First-principles data

Ti2ZrMoSe8, two-dimensional crystal; r2SCAN meta-GGA; near-Fermi-level density of states (DOS, window half-width ≈ 0.4 eV): 0.271 states/eV per atom; spin polarization ratio near the Fermi energy: 53.34 %; maximum spin magnetic moment on a single atom: 1.639 μ_B
(110)-oriented MgY2Te4 surface [C2/m, No. 12], 12.2 Å slab; r2SCAN meta-GGA; CBM depth below vacuum: 3.77 eV
TlOCl [Pmmn, No. 59], two-dimensional crystal, number of layers: 1; HSE06+D3; cleavage energy E_cl: 0.16 J m-2
ordered Sr0.25Ca0.75ZrN2 [C2/m, No. 12]; MACE-MPA-0 (machine-learned potential); mean atomic volume: 13.7 Å³/atom
(110)-oriented K2Pd3Se4 surface [Fmmm, No. 69], 8.2 Å slab; HSE06 hybrid DFT; electron work function: 4.82 eV
K2SBr3Cl3 [Fmm2]; WC; formation energy from the elements: -1.00 eV atom⁻¹
V2OF4 [P-1, No. 2], neutral F vacancy (3-fold site), 28-atom supercell; r2SCAN0; theoretical largest gap near E_F: 2.769 eV; theoretical highest occupied to lowest unoccupied eigenvalue gap: 2.769 eV; total spin magnetic moment of the cell: 17 μ_B; maximum spin magnetic moment on a single atom: 2.313 μ_B
Mg3Au12In [P4/mmm, No. 123], substitutional Cd on the Au site (site 4 of 5), 1 out of 24; MACE-MPA-0 (machine-learned potential); substitutional energy: 0.11 eV
InAl2P2Sb [Cm, No. 8], substitutional N on the P site (next to 3 Al and 1 In), 1 out of 12; GGA-PBEsol; substitutional energy: 0.33 eV
PtOF2, substitutional Cl on the F site (2-fold site) in a sheet, 1 out of 16; GGA-PBEsol (remark: doubtful: the cell isn't fully relaxed); substitutional energy: 1.16 eV
PbSnSSe [Cm, No. 8]; r2SCAN meta-GGA; a: 7.433 Å; lattice parameter b: 12.70 Å; lattice constant c: 7.385 Å
ordered Ga0.25Al0.75Sb [Pmm2, No. 25]; DD-r2SCANH; theoretical largest gap near E_F: 1.419 eV; theoretical highest occupied to lowest unoccupied eigenvalue gap: 1.419 eV